[PBEsol] Na2Zn15Al2 in R-3m, rhombohedral: magnetic moment per atom = 0.00 μ_B/atom
[r²SCAN] Sn3Te2Se in Pnma: magnetic moment per atom = 0.00 μ_B/atom